Relaxed structures from a DFT study of Mo substituting for Ru at the coincidence interface of RuAl(110) with Si-terminated 3C-SiC(111)

They can include metastable forms and reference structures, such as a clean host or a free molecule. Learned potentials proposed many of the starting structures, and made any amorphous part.

A slab (Al78C80MoRu77Si80, net moment 10.1 μB), relaxed in r2SCAN with the first 66 atoms held:
316
Lattice="-8.9482 8.4365 0 -5.9655 -12.6547 0 0 0 33.66" pbc="T T F"
Si -3.815 -3.89 14.043
Si -0.074 -0.059 14.044
Si -10.504 2.497 14.022
Si -5.266 -9.76 14.102
Si -7.515 -7.658 14.121
Si -4.512 -6.818 14.068
Si -9.772 -5.571 14.098
Si -6.78 -4.674 14.054
Si -11.979 -3.455 14.092
Si -9.026 -2.583 14.074
Si -6.049 -1.75 14.074
Si -3.044 -0.958 14.117
Si -11.249 -0.465 14.066
Si -8.294 0.38 14.081
Si -5.274 1.254 14.079
Si -2.323 2.077 14.072
Si -7.533 3.328 14.097
Si -4.564 4.195 14.066
Si -9.776 5.386 14.07
Si -6.815 6.277 14.053
C -4.012 -8.504 14.644
C -8.513 -4.281 14.636
C -10.742 -2.168 14.622
C -6.299 4.602 14.642
C -7.003 -9.369 14.675
C -9.242 -7.257 14.709
C -3.278 -5.556 14.661
C -11.516 -5.171 14.701
C -5.529 -3.414 14.696
C -2.553 -2.675 14.686
C -7.768 -1.312 14.749
C -4.812 -0.457 14.726
C -10.011 0.809 14.672
C -7.011 1.589 14.706
C -4.04 2.533 14.726
C -9.258 3.713 14.658
C -8.579 6.693 14.696
C -6.235 -6.356 14.803
C -13.73 -3.068 14.751
C -1.851 0.372 14.762
Ru -6.372 -0.106 16.366
Ru -6.388 -4.475 16.504
Ru -9.369 -4.341 16.546
Ru -3.488 -0.151 16.487
Ru -0.463 -0.214 16.475
Ru -9.481 -8.559 16.567
Ru -6.478 -8.618 16.611
Ru -12.351 -4.352 16.628
Ru -3.326 -4.41 16.563
Ru -9.439 -0.077 16.608
Al -11.008 1.851 16.601
Al -7.975 -6.51 16.725
Al -10.937 -6.439 16.668
Al -4.968 -2.362 16.663
Al -13.923 -2.303 16.742
Al -2.024 -2.256 16.685
Al -10.909 -2.214 16.676
Al -7.884 -2.237 16.699
Ru -12.575 -0.149 16.739
Al -7.847 1.945 16.654
Al -4.851 2.02 16.721
Ru -6.439 4.141 16.685
Al -7.944 6.161 16.658
Al -7.885 -10.7 16.758
Al -4.991 -6.472 16.762
Ru -9.382 3.953 16.754
Si -5.338 -9.701 6.505
Si -7.564 -7.611 6.519
Si -4.591 -6.765 6.511
Si -9.779 -5.51 6.52
Si -6.808 -4.667 6.521
Si -3.834 -3.812 6.505
Si -9.023 -2.555 6.514
Si -6.063 -1.706 6.511
Si -3.094 -0.865 6.514
Si -11.295 -0.419 6.507
Si -0.131 -0.042 6.513
Si -8.303 0.4 6.506
Si -5.321 1.243 6.515
Si -2.344 2.081 6.516
Si -10.543 2.509 6.501
Si -7.565 3.346 6.508
Si -4.574 4.193 6.519
Si -9.809 5.456 6.514
Si -6.838 6.286 6.514
Si -12.04 -3.395 6.851
C -7.061 -9.308 7.13
C -4.078 -8.464 7.121
C -9.297 -7.197 7.139
C -6.317 -6.359 7.139
C -3.332 -5.513 7.108
C -11.534 -5.098 7.105
C -8.546 -4.247 7.134
C -5.566 -3.402 7.125
C -13.78 -2.98 7.093
C -2.586 -2.558 7.128
C -10.78 -2.133 7.096
C -7.798 -1.291 7.132
C -4.82 -0.448 7.136
C -1.841 0.392 7.14
C -10.038 0.814 7.123
C -7.056 1.657 7.126
C -4.071 2.502 7.135
C -9.296 3.766 7.12
C -6.311 4.609 7.123
C -8.556 6.716 7.134
Si -7.054 -9.307 9.033
Si -4.072 -8.467 9.028
Si -9.287 -7.205 9.039
Si -6.307 -6.364 9.038
Si -3.326 -5.52 9.012
Si -8.535 -4.254 9.041
Si -5.557 -3.409 9.026
Si -2.583 -2.567 9.027
Si -7.787 -1.297 9.032
Si -4.814 -0.454 9.035
Si -1.84 0.384 9.039
Si -10.035 0.813 9.023
Si -7.051 1.653 9.026
Si -4.067 2.498 9.037
Si -9.293 3.757 9.021
Si -6.312 4.599 9.026
Si -8.555 6.705 9.038
Si -11.528 -5.102 9.067
Si -13.776 -2.983 9.06
Si -10.773 -2.138 9.063
C -6.555 -11.005 9.649
C -11.028 -6.79 9.648
C -5.056 -5.104 9.639
C -13.27 -4.681 9.648
C -2.078 -4.262 9.636
C -12.514 -1.73 9.646
C -9.524 -0.883 9.638
C -11.771 1.224 9.634
C -8.784 2.065 9.641
C -5.801 2.912 9.646
C -8.043 5.013 9.647
C -8.781 -8.895 9.661
C -5.801 -8.06 9.658
C -8.041 -5.947 9.662
C -10.274 -3.838 9.66
C -7.288 -2.992 9.652
C -4.313 -2.146 9.654
C -1.337 -1.307 9.659
C -6.545 -0.036 9.657
C -3.565 0.803 9.664
Si -5.049 -5.112 11.534
Si -2.075 -4.268 11.533
Si -9.524 -0.886 11.546
Si -11.764 1.212 11.535
Si -8.776 2.057 11.541
Si -5.797 2.916 11.546
Si -8.044 5.001 11.55
Si -6.544 -11.003 11.556
Si -8.778 -8.89 11.566
Si -5.79 -8.066 11.566
Si -11.029 -6.794 11.555
Si -8.032 -5.955 11.564
Si -13.264 -4.684 11.553
Si -10.27 -3.843 11.575
Si -7.284 -2.996 11.551
Si -4.31 -2.156 11.552
Si -12.502 -1.734 11.561
Si -1.335 -1.32 11.559
Si -6.543 -0.034 11.559
Si -3.561 0.801 11.565
C -3.81 -3.849 12.146
C -11.251 -0.473 12.144
C -10.515 2.471 12.134
C -5.283 -9.77 12.176
C -7.514 -7.635 12.196
C -4.548 -6.798 12.164
C -9.774 -5.544 12.182
C -6.776 -4.695 12.159
C -12.014 -3.436 12.172
C -9.008 -2.576 12.166
C -6.039 -1.73 12.176
C -3.068 -0.897 12.201
C -0.092 -0.045 12.161
C -8.276 0.367 12.167
C -5.286 1.23 12.178
C -2.311 2.06 12.175
C -7.527 3.307 12.17
C -4.55 4.177 12.154
C -9.775 5.423 12.16
C -6.809 6.278 12.155
Ru -6.448 -10.724 18.744
Al -7.955 -8.584 18.709
Ru -12.404 -6.477 18.733
Ru -3.461 -6.505 18.737
Ru -9.439 -6.445 18.725
Al -13.897 -4.376 18.741
Al -7.91 -4.358 18.684
Al -4.94 -4.377 18.684
Ru -9.409 -2.261 18.697
Ru -6.422 -2.254 18.67
Ru -12.409 -2.234 18.727
Ru -3.474 -2.238 18.7
Al -10.873 -0.156 18.746
Al -4.961 -0.153 18.698
Al -1.945 -0.173 18.73
Al -7.912 -0.147 18.703
Ru -3.438 1.928 18.744
Ru -9.432 2 18.659
Ru -6.418 1.952 18.697
Al -4.901 4.068 18.749
Ru -9.424 6.15 18.679
Al -5.024 -8.595 18.83
Ru -6.464 -6.478 18.758
Al -10.94 -4.346 18.761
Al -10.989 4.081 18.793
Al -7.884 4.073 18.83
Ru -9.411 -8.587 20.844
Al -10.938 -6.472 20.815
Al -7.934 -6.467 20.847
Al -4.97 -6.485 20.849
Ru -9.417 -4.358 20.838
Ru -6.438 -4.355 20.825
Ru -3.485 -4.37 20.847
Al -13.907 -2.255 20.85
Al -10.908 -2.252 20.836
Al -7.916 -2.256 20.817
Al -4.957 -2.255 20.831
Al -1.974 -2.266 20.83
Ru -3.459 -0.159 20.837
Ru -0.472 -0.167 20.834
Ru -9.404 -0.142 20.823
Ru -6.439 -0.146 20.813
Al -10.881 1.961 20.796
Al -7.936 1.964 20.814
Al -7.929 6.167 20.832
Al -7.929 -10.714 20.865
Ru -6.476 -8.598 20.878
Ru -12.417 -4.368 20.851
Ru -12.4 -0.143 20.859
Al -4.94 1.953 20.85
Ru -9.429 4.071 20.85
Ru -6.419 4.058 20.86
Ru -9.477 -6.475 22.896
Ru -3.402 -6.474 22.888
Al -10.917 -4.348 22.948
Ru -9.401 -2.262 22.942
Al -10.898 -0.164 22.945
Al -7.932 -0.151 22.94
Al -1.966 -0.155 22.948
Al -4.953 -0.149 22.942
Ru -6.45 1.955 22.949
Al -7.93 4.068 22.949
Ru -9.416 6.178 22.949
Ru -6.442 -10.687 22.991
Al -7.932 -8.585 22.99
Al -4.965 -8.579 22.966
Ru -12.406 -6.477 22.962
Ru -6.446 -6.476 22.971
Al -13.897 -4.365 22.956
Al -7.916 -4.371 22.956
Al -4.969 -4.371 22.968
Ru -12.421 -2.251 22.951
Ru -6.439 -2.268 22.973
Ru -3.472 -2.258 22.959
Ru -9.423 1.962 22.953
Ru -3.448 1.953 22.972
Al -10.915 4.086 22.954
Al -4.943 4.053 22.965
Al -8.117 -6.478 24.884
Al -4.765 -6.47 24.874
Ru -12.396 -4.366 25.046
Al -10.911 -2.258 25.016
Ru -9.429 -0.15 25.042
Ru -3.46 -0.152 25.043
Ru -0.466 -0.152 25.041
Ru -6.452 -0.149 25.035
Ru -9.425 4.075 25.045
Ru -6.439 4.063 25.047
Al -7.917 -10.694 25.097
Ru -9.42 -8.609 25.075
Al -10.913 -6.483 25.076
Ru -9.415 -4.351 25.055
Ru -3.462 -4.344 25.061
Al -13.901 -2.256 25.081
Al -7.924 -2.261 25.072
Al -4.969 -2.262 25.085
Al -1.955 -2.25 25.052
Ru -12.411 -0.162 25.055
Al -10.914 1.967 25.07
Al -7.944 1.962 25.068
Al -4.964 1.95 25.057
Al -7.92 6.176 25.073
Ru -6.437 -8.403 25.268
Ru -6.444 -4.547 25.258
Mo -6.437 -6.478 26.884
Al -13.874 -4.382 27.136
Al -10.878 -4.439 27.138
Al -4.993 -0.176 27.131
Al -10.946 -0.079 27.135
Al -7.955 -0.135 27.133
Al -1.927 -0.121 27.134
Al -10.927 4.074 27.137
Al -7.933 4.071 27.126
Al -4.941 4.065 27.146
Ru -6.409 -10.711 27.179
Al -8.042 -8.758 27.244
Al -4.814 -8.734 27.234
Ru -12.379 -6.495 27.169
Ru -9.257 -6.496 27.166
Ru -3.624 -6.457 27.158
Al -8.06 -4.222 27.231
Al -4.84 -4.195 27.232
Ru -12.322 -2.318 27.152
Ru -9.5 -2.2 27.15
Ru -6.471 -2.241 27.174
Ru -3.403 -2.185 27.162
Ru -3.516 1.888 27.169
Ru -9.45 1.98 27.163
Ru -6.455 1.956 27.153
Ru -9.414 6.181 27.154

A slab (Al78C80MoRu77Si80, net moment 10 μB), relaxed in r2SCAN with the first 66 atoms held:
316
Lattice="-8.9482 8.4365 0 -5.9655 -12.6547 0 0 0 33.66" pbc="T T F"
Si -3.815 -3.89 14.043
Si -0.074 -0.059 14.044
Si -10.504 2.497 14.022
Si -5.266 -9.76 14.102
Si -7.515 -7.658 14.121
Si -4.512 -6.818 14.068
Si -9.772 -5.571 14.098
Si -6.78 -4.674 14.054
Si -11.979 -3.455 14.092
Si -9.026 -2.583 14.074
Si -6.049 -1.75 14.074
Si -3.044 -0.958 14.117
Si -11.249 -0.465 14.066
Si -8.294 0.38 14.081
Si -5.274 1.254 14.079
Si -2.323 2.077 14.072
Si -7.533 3.328 14.097
Si -4.564 4.195 14.066
Si -9.776 5.386 14.07
Si -6.815 6.277 14.053
C -4.012 -8.504 14.644
C -8.513 -4.281 14.636
C -10.742 -2.168 14.622
C -6.299 4.602 14.642
C -7.003 -9.369 14.675
C -9.242 -7.257 14.709
C -3.278 -5.556 14.661
C -11.516 -5.171 14.701
C -5.529 -3.414 14.696
C -2.553 -2.675 14.686
C -7.768 -1.312 14.749
C -4.812 -0.457 14.726
C -10.011 0.809 14.672
C -7.011 1.589 14.706
C -4.04 2.533 14.726
C -9.258 3.713 14.658
C -8.579 6.693 14.696
C -6.235 -6.356 14.803
C -13.73 -3.068 14.751
C -1.851 0.372 14.762
Ru -6.372 -0.106 16.366
Ru -6.388 -4.475 16.504
Ru -9.369 -4.341 16.546
Ru -3.488 -0.151 16.487
Ru -0.463 -0.214 16.475
Ru -9.481 -8.559 16.567
Ru -6.478 -8.618 16.611
Ru -12.351 -4.352 16.628
Ru -3.326 -4.41 16.563
Ru -9.439 -0.077 16.608
Al -11.008 1.851 16.601
Al -7.975 -6.51 16.725
Al -10.937 -6.439 16.668
Al -4.968 -2.362 16.663
Al -13.923 -2.303 16.742
Al -2.024 -2.256 16.685
Al -10.909 -2.214 16.676
Al -7.884 -2.237 16.699
Ru -12.575 -0.149 16.739
Al -7.847 1.945 16.654
Al -4.851 2.02 16.721
Ru -6.439 4.141 16.685
Al -7.944 6.161 16.658
Al -7.885 -10.7 16.758
Al -4.991 -6.472 16.762
Ru -9.382 3.953 16.754
Mo -6.248 -6.566 4.937
Si -5.386 -9.545 6.324
Si -9.77 -5.512 6.512
Si -6.803 -4.691 6.482
Si -3.845 -3.832 6.504
Si -9.024 -2.56 6.512
Si -6.066 -1.713 6.512
Si -3.097 -0.864 6.508
Si -11.305 -0.42 6.535
Si -0.129 -0.014 6.493
Si -8.302 0.398 6.51
Si -5.324 1.241 6.517
Si -2.339 2.093 6.544
Si -10.533 2.508 6.512
Si -7.564 3.347 6.508
Si -4.588 4.186 6.525
Si -9.807 5.463 6.505
Si -6.84 6.293 6.506
Si -7.59 -7.66 6.582
Si -4.533 -6.799 6.579
Si -12.063 -3.375 6.824
C -13.797 -2.914 7.009
C -9.316 -7.202 7.146
C -3.313 -5.511 7.129
C -11.535 -5.084 7.083
C -8.535 -4.254 7.121
C -5.573 -3.415 7.114
C -2.594 -2.565 7.108
C -10.777 -2.137 7.094
C -7.798 -1.296 7.129
C -4.824 -0.453 7.131
C -1.846 0.391 7.132
C -10.033 0.813 7.127
C -7.057 1.657 7.127
C -4.079 2.499 7.141
C -9.293 3.772 7.119
C -6.318 4.614 7.123
C -8.559 6.732 7.119
C -7.083 -9.318 7.196
C -4.055 -8.467 7.189
C -6.306 -6.38 7.176
Si -6.3 -6.381 9.048
Si -3.318 -5.522 9.033
Si -11.53 -5.096 9.05
Si -8.53 -4.259 9.033
Si -5.56 -3.415 9.021
Si -13.777 -2.962 9.011
Si -2.585 -2.569 9.018
Si -7.788 -1.299 9.032
Si -4.815 -0.455 9.033
Si -1.839 0.385 9.033
Si -10.035 0.814 9.031
Si -7.051 1.654 9.028
Si -4.069 2.499 9.045
Si -9.291 3.76 9.021
Si -6.315 4.603 9.027
Si -8.555 6.713 9.024
Si -7.06 -9.315 9.057
Si -4.063 -8.473 9.054
Si -9.294 -7.209 9.051
Si -10.772 -2.14 9.059
C -6.552 -11.012 9.649
C -11.033 -6.785 9.645
C -5.057 -5.11 9.639
C -13.273 -4.667 9.623
C -2.075 -4.258 9.638
C -7.288 -2.995 9.649
C -4.315 -2.151 9.646
C -1.339 -1.309 9.649
C -9.523 -0.884 9.639
C -8.783 2.068 9.643
C -5.804 2.915 9.648
C -8.045 5.02 9.643
C -8.789 -8.895 9.679
C -5.799 -8.067 9.678
C -8.037 -5.952 9.657
C -10.269 -3.841 9.651
C -12.509 -1.737 9.651
C -6.545 -0.037 9.656
C -3.566 0.801 9.662
C -11.765 1.226 9.655
Si -5.049 -5.114 11.536
Si -13.265 -4.679 11.539
Si -2.073 -4.266 11.535
Si -7.284 -2.997 11.55
Si -4.311 -2.157 11.549
Si -9.524 -0.886 11.546
Si -11.761 1.214 11.545
Si -8.776 2.059 11.543
Si -5.799 2.918 11.548
Si -8.044 5.005 11.547
Si -6.541 -11.007 11.553
Si -8.782 -8.889 11.574
Si -5.79 -8.068 11.575
Si -11.031 -6.791 11.554
Si -8.031 -5.957 11.564
Si -10.269 -3.844 11.57
Si -12.502 -1.74 11.56
Si -1.335 -1.32 11.554
Si -6.543 -0.034 11.559
Si -3.561 0.8 11.564
C -3.81 -3.85 12.145
C -11.251 -0.475 12.146
C -10.513 2.474 12.139
C -6.81 6.282 12.15
C -5.282 -9.773 12.18
C -7.515 -7.635 12.201
C -4.547 -6.798 12.169
C -9.773 -5.544 12.18
C -6.776 -4.696 12.159
C -12.012 -3.439 12.171
C -9.007 -2.577 12.164
C -6.039 -1.731 12.174
C -3.068 -0.899 12.198
C -0.092 -0.048 12.159
C -8.276 0.367 12.167
C -5.287 1.231 12.178
C -2.31 2.059 12.175
C -7.528 3.31 12.17
C -4.554 4.18 12.158
C -9.775 5.425 12.159
Ru -6.448 -10.721 18.744
Al -7.956 -8.583 18.707
Ru -12.399 -6.476 18.736
Ru -3.461 -6.505 18.741
Ru -9.439 -6.445 18.728
Al -13.897 -4.376 18.743
Al -7.913 -4.359 18.68
Al -4.937 -4.379 18.68
Ru -9.408 -2.261 18.696
Ru -6.422 -2.258 18.67
Ru -12.41 -2.235 18.726
Ru -3.475 -2.238 18.699
Al -10.874 -0.156 18.744
Al -4.963 -0.154 18.695
Al -1.942 -0.173 18.728
Al -7.912 -0.147 18.704
Ru -3.437 1.927 18.743
Ru -9.437 1.997 18.664
Ru -6.418 1.951 18.695
Al -4.899 4.069 18.748
Ru -9.423 6.151 18.678
Al -5.022 -8.594 18.826
Ru -6.464 -6.477 18.765
Al -10.938 -4.346 18.76
Al -10.989 4.079 18.791
Al -7.886 4.072 18.828
Ru -9.409 -8.588 20.841
Al -10.914 -6.474 20.842
Ru -12.411 -4.371 20.85
Ru -9.414 -4.359 20.837
Ru -6.439 -4.361 20.815
Ru -3.487 -4.37 20.843
Al -13.904 -2.258 20.85
Al -10.907 -2.253 20.827
Al -7.92 -2.254 20.817
Al -4.958 -2.256 20.828
Al -1.968 -2.266 20.821
Ru -6.437 -0.152 20.817
Ru -3.459 -0.16 20.833
Ru -0.473 -0.162 20.838
Ru -9.411 -0.14 20.822
Al -10.904 1.962 20.825
Al -7.934 1.962 20.809
Al -4.945 1.952 20.841
Ru -9.431 4.068 20.845
Al -7.933 6.168 20.829
Al -7.927 -10.713 20.862
Ru -6.474 -8.594 20.871
Al -7.941 -6.468 20.86
Al -4.964 -6.485 20.863
Ru -12.403 -0.144 20.858
Ru -6.417 4.06 20.855
Ru -3.451 -6.478 22.946
Al -13.901 -4.369 22.948
Al -10.912 -4.363 22.943
Al -7.919 -4.371 22.949
Ru -12.406 -2.258 22.948
Ru -9.416 -2.258 22.94
Ru -6.441 -2.256 22.949
Ru -3.462 -2.262 22.948
Al -10.903 -0.151 22.938
Al -7.929 -0.15 22.932
Al -4.95 -0.152 22.938
Al -1.97 -0.154 22.944
Ru -9.417 1.96 22.943
Al -10.918 4.067 22.941
Al -7.93 4.068 22.938
Ru -6.441 -10.702 22.968
Al -7.938 -8.584 22.98
Al -4.961 -8.582 22.961
Ru -12.41 -6.477 22.951
Ru -9.43 -6.474 22.953
Ru -6.446 -6.478 22.994
Al -4.966 -4.376 22.956
Ru -6.442 1.957 22.95
Ru -3.459 1.954 22.96
Al -4.941 4.068 22.953
Ru -9.425 6.174 22.951
Al -10.921 -6.48 25.047
Ru -12.404 -4.368 25.039
Ru -9.424 -4.373 25.034
Ru -3.452 -4.368 25.034
Al -10.911 -2.26 25.048
Ru -9.422 -0.151 25.034
Ru -6.446 -0.154 25.03
Ru -3.461 -0.152 25.045
Ru -12.401 -0.143 25.034
Ru -0.473 -0.148 25.037
Al -10.906 1.963 25.039
Ru -9.417 4.071 25.035
Ru -6.448 4.066 25.037
Al -7.946 -10.701 25.072
Ru -9.431 -8.586 25.051
Ru -6.442 -8.58 25.111
Al -7.954 -6.479 25.059
Al -4.929 -6.475 25.052
Ru -6.44 -4.374 25.102
Al -13.882 -2.261 25.061
Al -7.944 -2.257 25.053
Al -4.941 -2.255 25.06
Al -1.964 -2.256 25.058
Al -7.935 1.956 25.057
Al -4.956 1.955 25.063
Al -7.93 6.18 25.061
Ru -6.427 -10.671 27.149
Al -8.004 -8.647 27.126
Al -4.88 -8.618 27.114
Ru -9.463 -6.488 27.132
Ru -3.416 -6.469 27.123
Al -13.891 -4.364 27.123
Al -10.917 -4.358 27.119
Al -7.996 -4.341 27.113
Al -4.878 -4.312 27.113
Ru -6.453 -2.284 27.142
Al -10.908 -0.164 27.117
Al -7.939 -0.156 27.119
Al -4.978 -0.164 27.129
Al -1.944 -0.135 27.131
Ru -9.436 1.962 27.145
Al -4.969 4.029 27.126
Al -10.9 4.108 27.116
Al -7.934 4.068 27.12
Ru -12.396 -6.481 27.152
Ru -12.39 -2.27 27.156
Ru -9.434 -2.251 27.156
Ru -3.439 -2.225 27.158
Ru -6.463 1.945 27.154
Ru -3.482 1.924 27.166
Ru -9.406 6.19 27.153
